Relaxed structures from a DFT study of Si on C's site at the C core of the basal 30° Shockley partial in SiC (P63mc)

They can include metastable forms and reference structures, such as a clean host or a free molecule. Learned potentials proposed many of the starting structures, and made any amorphous part.

The defect in the dipole's cell (C447Si449, charge -2), relaxed in r2SCAN:
896
Lattice="19.1785 -20.1684 -0.681 18.2296 20.1684 0.7312 0 0 12.3107" pbc="T T T"
Si 20.822 -2.2 0.13
C 15.494 -0.339 0.096
C 17.262 -17.958 0.194
Si 20.826 -17.333 0.198
C 20.901 -5.355 0.241
Si 19.108 -4.731 0.227
C 19.062 -2.837 0.154
C 24.435 -2.801 0.184
Si 15.508 -2.229 0.182
Si 26.209 -2.138 0.196
C 15.547 -15.438 0.287
C 20.878 -15.441 0.252
Si 19.108 -14.811 0.262
C 19.136 -12.916 0.293
C 24.493 -12.92 0.316
Si 15.582 -12.294 0.325
Si 20.921 -12.291 0.293
C 15.593 -10.413 0.324
C 20.93 -10.399 0.303
Si 17.37 -9.779 0.302
Si 22.712 -9.763 0.325
C 17.369 -7.891 0.283
C 22.707 -7.861 0.318
Si 15.589 -7.276 0.298
Si 20.919 -7.246 0.284
C 15.581 -5.4 0.269
Si 13.798 -4.801 0.323
Si 24.474 -4.697 0.277
C 13.78 -2.928 0.285
C 13.803 -12.91 0.366
C 10.254 -10.399 0.431
C 26.284 -10.4 0.385
Si 12.036 -9.784 0.377
C 12.033 -7.911 0.359
Si 10.248 -7.307 0.422
Si 26.284 -7.212 0.392
C 10.24 -5.456 0.439
C 26.282 -5.299 0.359
Si 11.623 0.3 0.399
Si 28.069 -9.769 0.45
C 28.066 -7.854 0.477
Si 8.478 -4.79 0.52
Si 29.895 -4.7 0.544
Si 10.237 -2.325 0.537
C 31.672 -5.35 0.598
C 8.47 -2.918 0.591
C 29.939 -2.802 0.604
C 3.21 -2.844 0.671
Si 4.992 -2.216 0.659
Si 31.752 -2.193 0.691
C 5.046 -0.323 0.746
C 31.877 -0.299 0.838
Si 3.309 0.313 0.773
Si 8.543 0.256 0.82
Si 35.415 0.32 0.841
Si 30.141 0.342 0.911
C 3.41 2.206 0.877
C 8.789 2.141 1.016
C 30.2 2.24 1.026
Si 7.019 2.802 0.952
Si 33.735 2.843 0.963
C 7.07 4.701 1.001
Si 5.292 5.343 0.968
Si 7.107 7.86 1.042
Si 28.479 2.97 1.143
Si 10.693 5.294 1.116
Si 32.014 5.371 1.071
C 10.687 7.216 1.122
C 10.149 -0.52 1.211
C 12.505 4.703 1.248
C 28.488 4.824 1.164
Si 26.708 5.419 1.241
C 26.705 7.294 1.234
Si 12.471 7.85 1.2
Si 28.485 7.901 1.175
C 12.463 9.755 1.213
Si 24.926 10.401 1.232
C 24.928 12.279 1.229
Si 12.471 12.922 1.248
C 25.001 2.251 1.315
Si 12.527 2.808 1.333
C 23.183 4.752 1.321
Si 16.076 5.354 1.324
Si 21.404 5.373 1.341
C 16.053 7.252 1.281
C 21.383 7.265 1.309
Si 17.827 7.878 1.303
Si 23.152 7.898 1.285
C 17.818 9.768 1.293
C 23.148 9.776 1.269
Si 14.247 10.389 1.26
Si 19.596 10.401 1.294
C 14.252 12.292 1.283
C 19.603 12.293 1.303
Si 17.828 12.916 1.311
Si 23.16 12.912 1.274
C 17.85 14.805 1.343
C 23.171 14.792 1.306
Si 16.08 15.438 1.341
Si 21.41 15.434 1.343
Si 25.078 0.352 1.437
C 14.358 2.196 1.4
C 19.719 2.217 1.426
Si 17.925 2.838 1.423
Si 23.226 2.865 1.371
C 17.869 4.73 1.355
C 16.127 17.333 1.403
Si 17.919 17.964 1.422
C 23.351 -0.298 1.526
Si 19.827 0.32 1.539
C 17.991 19.859 1.5
C 18.094 -0.323 1.585
Si 14.533 0.296 1.569
C 19.919 -17.959 1.724
Si 18.16 -17.33 1.742
C 16.409 -2.853 1.729
C 21.737 -2.824 1.693
Si 18.16 -2.211 1.684
Si 23.504 -2.182 1.688
C 12.843 -0.374 1.7
C 18.208 -15.441 1.796
Si 16.441 -14.808 1.826
Si 21.783 -14.812 1.801
C 21.811 -12.913 1.831
Si 18.248 -12.293 1.836
C 18.259 -10.407 1.841
Si 20.038 -9.77 1.839
C 14.708 -7.906 1.848
C 20.033 -7.875 1.825
Si 18.25 -7.257 1.816
C 18.233 -5.371 1.779
C 23.585 -5.335 1.819
Si 16.447 -4.745 1.791
Si 21.784 -4.719 1.774
C 27.208 -2.722 1.816
Si 12.874 -2.273 1.803
C 16.467 -12.917 1.856
Si 12.921 -12.28 1.916
Si 23.602 -12.295 1.853
C 12.928 -10.407 1.909
C 23.607 -10.395 1.87
Si 14.707 -9.785 1.868
Si 25.392 -9.76 1.914
C 25.388 -7.847 1.92
Si 12.927 -7.302 1.888
Si 23.598 -7.231 1.861
C 12.928 -5.445 1.874
Si 11.153 -4.847 1.949
Si 27.192 -4.655 1.904
Si 9.361 -9.78 1.981
C 9.358 -7.911 1.973
Si 7.588 -7.277 2.032
Si 28.965 -7.225 2.034
C 11.167 -3.02 1.962
C 7.588 -5.408 2.062
C 28.975 -5.317 2.051
Si 5.829 -4.752 2.118
Si 29.051 -2.161 2.145
Si 32.58 -4.723 2.161
C 5.836 -2.868 2.182
C 32.629 -2.826 2.229
Si 2.345 -2.207 2.224
Si 7.603 -2.244 2.15
Si 34.428 -2.202 2.269
C 7.59 -0.356 2.285
C 2.407 -0.312 2.3
Si 0.659 0.318 2.32
Si 5.909 0.301 2.322
Si 27.637 0.549 2.348
C 34.513 -0.307 2.369
Si 32.758 0.328 2.404
Si 4.322 2.831 2.439
C 29.274 -0.295 2.456
C 6.082 2.191 2.457
C 32.84 2.217 2.498
C 4.378 4.723 2.492
Si 9.787 2.725 2.612
Si 31.089 2.859 2.568
C 9.791 4.651 2.624
C 31.121 4.746 2.616
Si 7.998 5.305 2.56
C 8.004 7.224 2.585
C 27.62 2.367 2.706
Si 29.367 5.416 2.696
C 29.374 7.29 2.706
Si 9.791 7.848 2.651
C 9.785 9.758 2.678
Si 11.567 10.392 2.743
Si 25.852 2.917 2.825
C 25.827 4.789 2.799
Si 13.395 5.335 2.791
Si 24.053 5.397 2.845
C 13.376 7.24 2.756
C 18.722 7.258 2.848
C 24.041 7.28 2.822
Si 15.153 7.869 2.808
Si 20.493 7.886 2.846
Si 25.815 7.902 2.779
C 15.143 9.763 2.806
C 20.486 9.772 2.831
C 25.812 9.773 2.763
Si 16.925 10.396 2.829
Si 22.262 10.405 2.813
C 11.568 12.302 2.772
C 16.931 12.293 2.845
C 22.267 12.292 2.817
Si 15.152 12.915 2.832
Si 20.496 12.917 2.844
C 10.227 -0.53 2.892
C 11.636 2.147 2.861
C 22.364 2.23 2.929
Si 15.239 2.821 2.937
C 15.194 4.718 2.861
C 20.53 4.737 2.892
Si 18.746 5.362 2.887
C 15.176 14.808 2.864
C 20.514 14.802 2.876
Si 18.749 15.437 2.892
C 26.059 -0.248 2.991
Si 22.457 0.335 3.047
C 17.047 2.207 2.969
Si 20.582 2.848 2.951
C 18.788 17.33 2.951
C 15.43 -0.334 3.138
C 20.72 -0.312 3.095
Si 11.878 0.243 3.146
Si 17.166 0.308 3.094
C 19.063 -2.838 3.237
Si 20.822 -2.2 3.212
C 17.261 -17.958 3.271
Si 20.823 -17.331 3.277
C 20.876 -15.44 3.33
Si 19.107 -14.81 3.34
C 15.573 -5.387 3.347
C 20.901 -5.356 3.32
Si 19.109 -4.731 3.307
C 13.766 -2.883 3.34
C 24.452 -2.788 3.26
Si 15.504 -2.223 3.258
Si 26.238 -2.119 3.28
C 15.547 -15.438 3.364
C 13.804 -12.91 3.444
C 19.135 -12.915 3.371
C 24.497 -12.925 3.393
Si 15.583 -12.293 3.404
Si 20.921 -12.291 3.371
C 15.593 -10.412 3.404
C 20.93 -10.399 3.381
Si 17.369 -9.776 3.381
Si 22.712 -9.764 3.402
C 12.032 -7.908 3.438
C 17.366 -7.886 3.362
C 22.706 -7.863 3.395
Si 15.585 -7.267 3.376
Si 20.919 -7.246 3.362
C 26.284 -5.299 3.434
Si 13.789 -4.768 3.387
Si 24.481 -4.691 3.355
C 10.254 -10.398 3.51
C 26.285 -10.401 3.462
Si 12.035 -9.782 3.457
Si 28.069 -9.768 3.527
Si 10.249 -7.294 3.499
Si 26.285 -7.212 3.468
C 10.248 -5.434 3.504
Si 10.261 -2.332 3.455
C 28.066 -7.854 3.554
Si 8.481 -4.781 3.59
Si 29.893 -4.701 3.627
C 8.484 -2.908 3.641
C 31.671 -5.35 3.676
C 29.935 -2.804 3.695
Si 4.985 -2.217 3.741
C 3.205 -2.845 3.751
Si 31.747 -2.189 3.776
C 5.019 -0.324 3.835
Si 8.663 0.219 3.765
C 31.857 -0.295 3.935
Si 3.294 0.315 3.86
Si 35.416 0.32 3.918
Si 30.101 0.35 4.007
C 3.404 2.207 3.956
Si 7.042 2.778 4.024
Si 33.734 2.844 4.04
Si 5.299 5.336 4.045
C 8.836 2.111 4.077
C 30.203 2.238 4.111
C 7.082 4.686 4.076
Si 32.015 5.371 4.149
Si 7.109 7.858 4.119
Si 28.473 2.926 4.23
C 28.484 4.8 4.246
Si 10.695 5.295 4.195
C 10.689 7.217 4.199
C 12.503 4.698 4.317
Si 26.71 5.414 4.32
C 26.707 7.291 4.312
Si 12.471 7.856 4.278
Si 28.485 7.903 4.254
C 12.463 9.759 4.291
C 23.148 9.776 4.347
Si 14.247 10.391 4.338
Si 24.925 10.401 4.31
C 24.926 12.279 4.309
Si 12.471 12.922 4.326
C 25.002 2.26 4.39
Si 12.532 2.796 4.401
Si 23.227 2.866 4.446
C 17.868 4.727 4.432
C 23.183 4.754 4.399
Si 16.075 5.349 4.399
Si 21.404 5.374 4.418
C 16.053 7.249 4.357
C 21.384 7.266 4.387
Si 17.827 7.877 4.38
Si 23.152 7.898 4.363
C 17.818 9.767 4.37
Si 19.596 10.4 4.372
C 14.252 12.293 4.361
C 19.602 12.293 4.382
Si 17.828 12.916 4.389
Si 23.158 12.912 4.354
C 17.85 14.805 4.422
C 23.169 14.79 4.387
Si 16.08 15.438 4.419
Si 21.408 15.433 4.422
Si 25.119 0.369 4.498
C 14.355 2.192 4.48
C 19.712 2.216 4.503
Si 17.918 2.835 4.499
C 16.128 17.333 4.48
Si 17.918 17.963 4.5
C 23.374 -0.29 4.587
Si 14.49 0.29 4.642
Si 19.811 0.319 4.612
C 17.991 19.859 4.579
C 12.757 -0.365 4.695
C 18.067 -0.322 4.651
C 19.918 -17.959 4.803
Si 18.159 -17.33 4.82
C 16.4 -2.848 4.807
C 21.742 -2.822 4.768
Si 18.153 -2.211 4.761
Si 23.51 -2.175 4.761
C 18.207 -15.441 4.874
Si 16.441 -14.808 4.904
Si 21.786 -14.814 4.877
C 16.467 -12.917 4.935
C 21.813 -12.914 4.907
Si 18.248 -12.292 4.914
Si 23.603 -12.295 4.929
C 18.259 -10.405 4.919
C 23.608 -10.395 4.947
Si 14.703 -9.778 4.946
Si 20.037 -9.769 4.917
C 14.7 -7.894 4.924
C 20.032 -7.874 4.903
Si 18.247 -7.255 4.894
Si 23.598 -7.231 4.937
C 12.912 -5.407 4.942
C 18.229 -5.369 4.857
C 23.586 -5.335 4.893
Si 16.441 -4.74 4.869
Si 21.787 -4.718 4.851
C 27.199 -2.732 4.897
Si 12.848 -2.247 4.864
Si 12.922 -12.279 4.993
C 12.928 -10.406 4.987
Si 25.392 -9.76 4.991
C 9.361 -7.901 5.049
C 25.388 -7.846 4.997
Si 12.919 -7.277 4.962
Si 11.134 -4.781 5.016
Si 27.189 -4.659 4.982
C 11.118 -2.913 5.004
Si 9.363 -9.773 5.059
Si 7.589 -7.269 5.109
Si 28.964 -7.226 5.112
C 7.595 -5.4 5.136
C 28.973 -5.321 5.13
Si 5.837 -4.745 5.192
Si 32.582 -4.724 5.238
Si 7.642 -2.235 5.216
Si 29.022 -2.149 5.224
C 5.857 -2.86 5.251
C 32.634 -2.829 5.305
Si 2.344 -2.207 5.304
Si 34.432 -2.202 5.347
C 7.689 -0.354 5.294
C 2.402 -0.312 5.385
C 34.522 -0.308 5.445
Si 0.657 0.318 5.403
Si 5.965 0.291 5.364
C 29.162 -0.264 5.517
Si 32.771 0.329 5.474
C 6.095 2.184 5.525
Si 4.33 2.824 5.511
C 32.844 2.218 5.575
Si 31.093 2.861 5.642
C 4.381 4.719 5.567
Si 7.999 5.305 5.638
Si 9.788 2.715 5.686
C 9.789 4.652 5.699
C 31.123 4.748 5.693
C 8.004 7.225 5.662
Si 9.789 7.85 5.728
C 27.591 2.371 5.779
Si 29.369 5.418 5.765
C 13.375 7.241 5.831
C 29.375 7.292 5.78
C 9.784 9.759 5.756
C 25.814 9.775 5.841
Si 11.567 10.392 5.822
C 11.633 2.165 5.919
Si 25.838 2.928 5.9
C 15.19 4.718 5.937
C 25.821 4.796 5.878
Si 13.391 5.337 5.864
Si 24.05 5.401 5.923
C 18.722 7.257 5.926
C 24.04 7.283 5.9
Si 15.153 7.869 5.883
Si 20.493 7.886 5.924
Si 25.816 7.904 5.856
C 15.143 9.764 5.883
C 20.485 9.771 5.91
Si 16.925 10.396 5.907
Si 22.262 10.405 5.891
C 11.568 12.302 5.85
C 16.931 12.292 5.923
C 22.266 12.291 5.896
Si 15.152 12.915 5.91
Si 20.496 12.917 5.922
C 15.178 14.807 5.942
C 25.953 -0.286 6.047
C 17.04 2.207 6.048
C 22.366 2.23 6.005
Si 15.232 2.821 6.019
Si 20.582 2.847 6.026
C 20.53 4.737 5.968
Si 18.745 5.361 5.964
C 20.514 14.802 5.956
Si 18.749 15.437 5.971
C 18.788 17.33 6.03
Si 22.465 0.335 6.112
Si 27.592 0.553 6.143
C 15.403 -0.33 6.207
C 20.722 -0.312 6.162
Si 11.796 0.255 6.166
Si 17.147 0.308 6.165
C 19.062 -2.837 6.311
C 24.436 -2.801 6.34
Si 15.486 -2.22 6.335
Si 20.823 -2.201 6.286
C 17.262 -17.959 6.351
Si 20.829 -17.334 6.353
C 15.547 -15.438 6.443
C 20.879 -15.441 6.406
Si 19.109 -14.811 6.417
C 19.137 -12.915 6.447
Si 20.922 -12.291 6.448
C 17.363 -7.884 6.439
Si 20.919 -7.245 6.439
C 15.565 -5.382 6.423
C 20.901 -5.356 6.396
Si 19.108 -4.731 6.383
Si 24.475 -4.697 6.433
C 13.743 -2.869 6.408
Si 26.21 -2.138 6.352
C 10.21 -0.465 6.398
C 13.803 -12.909 6.522
C 24.493 -12.921 6.47
Si 15.582 -12.291 6.481
C 15.592 -10.41 6.48
C 20.93 -10.399 6.458
C 26.284 -10.399 6.538
Si 12.034 -9.777 6.531
Si 17.367 -9.774 6.458
Si 22.713 -9.763 6.479
C 12.03 -7.902 6.51
C 22.707 -7.861 6.472
Si 15.58 -7.263 6.453
Si 26.285 -7.212 6.547
C 26.282 -5.299 6.514
Si 13.779 -4.755 6.46
C 10.255 -10.397 6.586
Si 28.069 -9.768 6.606
C 28.066 -7.854 6.632
Si 10.253 -7.274 6.571
C 10.252 -5.408 6.575
Si 10.239 -2.248 6.566
Si 8.484 -4.764 6.668
Si 29.895 -4.7 6.699
C 8.481 -2.899 6.724
C 31.672 -5.35 6.753
C 3.216 -2.842 6.826
C 29.939 -2.802 6.76
Si 5.003 -2.214 6.813
Si 31.752 -2.193 6.847
C 5.062 -0.322 6.897
Si 8.655 0.248 6.864
Si 3.321 0.313 6.93
C 31.877 -0.299 6.994
Si 35.415 0.32 6.999
C 3.413 2.205 7.031
Si 30.141 0.342 7.067
C 8.806 2.146 7.149
Si 7.034 2.793 7.096
Si 33.735 2.843 7.119
Si 5.295 5.341 7.121
C 30.2 2.24 7.182
C 7.073 4.698 7.152
Si 32.014 5.372 7.227
Si 7.106 7.862 7.195
Si 28.479 2.97 7.299
C 28.488 4.824 7.32
Si 10.687 5.302 7.27
C 10.685 7.221 7.275
Si 28.486 7.903 7.331
C 12.498 4.713 7.389
Si 26.708 5.42 7.397
C 16.052 7.251 7.433
C 26.706 7.295 7.389
Si 12.47 7.851 7.358
Si 23.153 7.899 7.441
C 12.463 9.756 7.37
C 17.817 9.767 7.448
C 23.149 9.777 7.425
Si 14.247 10.39 7.416
Si 24.926 10.404 7.387
C 14.252 12.292 7.438
C 24.928 12.282 7.385
Si 12.471 12.922 7.404
Si 23.16 12.915 7.431
C 25.001 2.251 7.47
Si 12.513 2.821 7.452
Si 23.226 2.865 7.525
C 17.866 4.728 7.508
C 23.183 4.753 7.477
Si 16.073 5.353 7.474
Si 21.404 5.373 7.496
C 21.384 7.265 7.465
Si 17.826 7.877 7.457
Si 19.596 10.401 7.45
C 19.602 12.293 7.46
Si 17.827 12.916 7.467
C 17.85 14.805 7.5
C 23.174 14.795 7.463
Si 16.08 15.438 7.498
Si 21.413 15.436 7.498
Si 25.077 0.352 7.592
C 14.344 2.205 7.566
C 19.712 2.216 7.578
Si 17.918 2.835 7.574
C 16.128 17.333 7.56
Si 17.919 17.964 7.58
C 12.762 -0.352 7.704
C 18.071 -0.323 7.713
C 23.351 -0.298 7.68
Si 14.478 0.302 7.727
Si 19.813 0.319 7.681
C 17.991 19.858 7.661
C 21.737 -2.824 7.847
Si 18.149 -2.212 7.834
Si 23.504 -2.183 7.843
C 19.924 -17.96 7.879
Si 18.163 -17.331 7.897
C 18.228 -5.369 7.933
Si 16.439 -4.741 7.944
Si 21.784 -4.719 7.929
C 16.395 -2.849 7.879
Si 12.832 -2.233 7.945
C 18.209 -15.442 7.951
Si 16.443 -14.808 7.981
Si 21.785 -14.814 7.955
C 16.468 -12.917 8.011
C 21.811 -12.914 7.985
Si 18.249 -12.293 7.991
Si 23.601 -12.293 8.007
C 18.259 -10.406 7.995
C 23.607 -10.394 8.025
Si 14.703 -9.778 8.022
Si 20.037 -9.769 7.994
C 14.699 -7.896 8.001
C 20.032 -7.874 7.979
Si 12.916 -7.282 8.035
Si 18.247 -7.255 7.971
Si 23.598 -7.231 8.016
C 12.906 -5.418 8.012
C 23.585 -5.335 7.974
C 27.208 -2.722 7.972
Si 12.921 -12.278 8.071
C 12.926 -10.404 8.063
Si 9.364 -9.77 8.133
Si 25.392 -9.759 8.069
C 9.363 -7.897 8.119
C 25.388 -7.846 8.075
Si 11.133 -4.772 8.102
Si 27.192 -4.655 8.059
C 11.111 -2.913 8.107
Si 7.591 -7.266 8.184
Si 28.965 -7.225 8.189
C 7.596 -5.398 8.212
C 28.975 -5.318 8.207
Si 5.841 -4.74 8.27
Si 32.58 -4.723 8.317
C 5.862 -2.856 8.332
Si 7.647 -2.223 8.297
Si 29.051 -2.161 8.3
C 32.629 -2.826 8.385
Si 2.354 -2.206 8.38
Si 34.428 -2.202 8.425
C 7.694 -0.336 8.396
Si 5.978 0.3 8.449
C 2.424 -0.312 8.459
C 34.513 -0.308 8.525
Si 0.669 0.317 8.478
Si 27.637 0.549 8.504
C 29.274 -0.295 8.612
Si 32.758 0.328 8.56
C 6.095 2.193 8.605
Si 4.333 2.826 8.589
C 4.38 4.722 8.645
C 32.84 2.217 8.653
Si 9.74 2.766 8.745
Si 31.089 2.859 8.723
Si 7.986 5.322 8.715
C 7.997 7.235 8.74
C 9.768 4.681 8.777
C 31.121 4.746 8.771
Si 9.788 7.848 8.807
C 9.784 9.758 8.834
C 11.556 2.234 8.94
C 27.62 2.367 8.861
Si 29.367 5.416 8.851
C 13.371 7.231 8.913
C 29.374 7.291 8.861
Si 25.816 7.905 8.935
C 25.815 9.777 8.918
Si 11.567 10.392 8.9
C 11.568 12.302 8.927
Si 11.633 0.365 9.018
Si 25.852 2.917 8.98
C 15.192 4.727 9.012
C 20.529 4.737 9.046
C 25.827 4.789 8.954
Si 13.383 5.319 8.95
Si 18.744 5.361 9.04
Si 24.053 5.398 9
C 18.721 7.257 9.003
C 24.042 7.282 8.977
Si 15.15 7.863 8.962
Si 20.492 7.886 9.001
C 15.142 9.76 8.961
C 20.486 9.772 8.987
Si 16.923 10.394 8.985
Si 22.262 10.406 8.968
C 16.93 12.292 9
C 22.268 12.293 8.973
Si 15.152 12.915 8.988
Si 20.497 12.918 9
C 15.176 14.808 9.02
C 20.517 14.804 9.032
Si 18.751 15.438 9.048
C 26.058 -0.248 9.146
C 17.047 2.207 9.123
C 22.362 2.23 9.083
Si 15.24 2.837 9.092
Si 20.58 2.847 9.103
C 18.794 17.331 9.107
C 20.711 -0.313 9.24
Si 17.169 0.308 9.231
Si 22.452 0.334 9.197
C 15.439 -0.337 9.267
C 17.263 -17.958 9.426
Si 20.831 -17.334 9.431
C 19.058 -2.837 9.387
C 24.452 -2.788 9.416
Si 15.485 -2.228 9.412
Si 20.818 -2.2 9.363
Si 26.238 -2.119 9.435
C 15.548 -15.438 9.519
C 20.879 -15.442 9.485
Si 19.109 -14.812 9.495
C 19.136 -12.916 9.525
C 24.491 -12.92 9.549
Si 20.922 -12.291 9.526
C 20.93 -10.399 9.536
Si 17.369 -9.778 9.535
C 17.367 -7.889 9.516
Si 15.586 -7.273 9.531
Si 20.919 -7.246 9.517
C 15.574 -5.398 9.5
C 20.9 -5.356 9.474
Si 13.79 -4.791 9.52
Si 19.106 -4.731 9.46
Si 24.48 -4.691 9.51
C 13.76 -2.926 9.46
C 13.804 -12.909 9.598
Si 15.583 -12.292 9.558
Si 26.283 -12.304 9.593
C 15.592 -10.411 9.557
C 26.284 -10.398 9.618
Si 12.035 -9.778 9.609
Si 22.712 -9.763 9.557
C 12.032 -7.902 9.59
C 22.706 -7.862 9.55
Si 10.251 -7.283 9.647
Si 26.285 -7.212 9.624
C 26.284 -5.299 9.59
C 10.255 -10.395 9.662
Si 28.069 -9.768 9.683
C 28.066 -7.854 9.709
C 10.247 -5.422 9.654
Si 8.482 -4.77 9.746
Si 10.244 -2.268 9.693
C 10.225 -0.484 9.723
C 31.671 -5.351 9.831
Si 29.893 -4.701 9.782
C 8.478 -2.904 9.809
C 29.935 -2.804 9.85
C 3.22 -2.841 9.906
Si 5.009 -2.214 9.892
Si 31.747 -2.189 9.932
C 5.078 -0.321 9.985
Si 3.33 0.312 10.012
Si 8.649 0.257 9.976
C 31.856 -0.295 10.091
Si 35.418 0.32 10.073
C 3.416 2.205 10.11
Si 30.1 0.35 10.162
C 8.807 2.155 10.236
Si 7.032 2.799 10.176
Si 33.735 2.844 10.195
C 7.069 4.702 10.232
Si 5.292 5.343 10.2
C 30.202 2.238 10.266
Si 32.015 5.371 10.303
Si 28.473 2.927 10.385
C 28.484 4.8 10.401
Si 10.688 5.29 10.35
C 10.687 7.215 10.355
Si 12.468 7.851 10.435
Si 28.485 7.905 10.407
C 12.462 9.756 10.447
C 25.001 2.26 10.544
Si 12.497 2.716 10.549
C 12.489 4.659 10.478
Si 26.71 5.414 10.475
C 16.053 7.25 10.513
C 21.383 7.266 10.542
C 26.707 7.292 10.466
Si 17.826 7.877 10.535
Si 23.152 7.898 10.518
C 17.818 9.767 10.526
C 23.149 9.777 10.501
Si 14.246 10.389 10.494
Si 19.596 10.401 10.527
Si 24.926 10.403 10.464
C 14.252 12.292 10.516
C 19.603 12.293 10.537
C 24.929 12.282 10.461
Si 12.471 12.922 10.482
Si 17.827 12.915 10.544
Si 23.161 12.916 10.508
C 23.176 14.796 10.541
C 14.385 2.229 10.641
Si 23.226 2.866 10.6
C 17.867 4.728 10.586
C 23.182 4.753 10.553
Si 16.074 5.351 10.553
Si 21.403 5.374 10.573
C 17.851 14.805 10.576
Si 16.081 15.438 10.574
Si 21.415 15.436 10.576
C 16.129 17.333 10.635
C 23.369 -0.29 10.74
Si 25.116 0.369 10.652
C 19.715 2.216 10.657
Si 17.921 2.835 10.653
Si 17.921 17.964 10.654
C 17.995 19.858 10.733
C 18.072 -0.322 10.8
Si 14.664 0.344 10.838
Si 19.814 0.319 10.762
C 21.739 -2.821 10.922
Si 18.151 -2.211 10.912
Si 23.508 -2.175 10.915
Si 12.591 -0.315 10.868
C 19.922 -17.96 10.956
Si 18.161 -17.331 10.975
C 18.209 -15.442 11.029
Si 21.785 -14.814 11.034
Si 18.249 -7.257 11.048
C 18.23 -5.37 11.011
C 23.585 -5.335 11.048
Si 16.441 -4.747 11.021
Si 21.786 -4.717 11.005
C 16.398 -2.853 10.956
Si 12.845 -2.469 11.046
Si 16.442 -14.809 11.059
C 16.467 -12.918 11.089
C 21.812 -12.914 11.064
Si 12.922 -12.279 11.147
Si 18.249 -12.294 11.069
Si 23.601 -12.293 11.086
C 12.927 -10.407 11.14
C 18.26 -10.408 11.073
C 23.607 -10.394 11.103
Si 14.704 -9.781 11.101
Si 20.038 -9.77 11.072
Si 25.392 -9.759 11.147
C 14.702 -7.899 11.08
C 20.033 -7.875 11.057
Si 12.919 -7.284 11.117
Si 23.598 -7.231 11.092
C 12.91 -5.414 11.102
Si 27.189 -4.659 11.137
C 27.199 -2.732 11.052
Si 9.363 -9.776 11.21
C 9.361 -7.905 11.198
C 25.388 -7.845 11.153
Si 11.106 -4.821 11.2
C 11.063 -2.976 11.238
Si 7.59 -7.273 11.262
Si 28.964 -7.226 11.267
C 7.596 -5.404 11.292
C 28.973 -5.322 11.286
Si 5.84 -4.744 11.35
Si 32.582 -4.725 11.393
C 5.862 -2.856 11.416
Si 7.651 -2.244 11.381
Si 29.022 -2.149 11.379
C 32.634 -2.829 11.46
Si 2.349 -2.207 11.455
Si 34.432 -2.202 11.501
C 7.731 -0.353 11.514
C 2.414 -0.312 11.531
Si 5.985 0.293 11.547
C 34.522 -0.308 11.598
Si 0.663 0.318 11.553
Si 32.771 0.329 11.628
C 29.161 -0.264 11.672
C 6.098 2.187 11.687
C 32.844 2.218 11.73
Si 4.331 2.824 11.669
C 4.38 4.72 11.724
Si 31.093 2.861 11.797
C 31.123 4.748 11.848
Si 7.989 5.316 11.792
C 8 7.231 11.818
C 27.591 2.371 11.934
Si 9.751 2.741 11.853
C 9.774 4.664 11.86
Si 29.369 5.418 11.92
C 29.375 7.292 11.935
Si 9.789 7.847 11.884
C 9.784 9.758 11.912
C 25.821 4.796 12.033
Si 13.387 5.318 12.017
C 13.372 7.23 11.986
Si 15.151 7.863 12.04
Si 25.815 7.904 12.011
C 15.142 9.76 12.038
C 25.813 9.774 11.995
Si 11.567 10.391 11.977
Si 22.262 10.405 12.045
C 11.568 12.301 12.005
C 22.268 12.292 12.049
Si 25.837 2.928 12.055
C 15.196 4.728 12.099
C 20.53 4.737 12.123
Si 18.745 5.361 12.118
Si 24.049 5.4 12.077
C 18.722 7.257 12.081
C 24.04 7.283 12.055
Si 20.493 7.886 12.079
C 20.486 9.772 12.064
Si 16.924 10.394 12.062
C 16.931 12.291 12.078
Si 15.152 12.914 12.065
Si 20.497 12.918 12.076
C 15.178 14.807 12.097
C 20.516 14.803 12.109
Si 18.75 15.437 12.125
C 25.951 -0.286 12.202
C 11.565 2.182 12.151
C 17.056 2.209 12.207
C 22.367 2.23 12.161
Si 15.248 2.839 12.174
Si 20.583 2.847 12.182
C 18.791 17.331 12.183
C 20.721 -0.312 12.319
Si 17.201 0.311 12.343
Si 22.465 0.335 12.268
Si 27.591 0.553 12.298
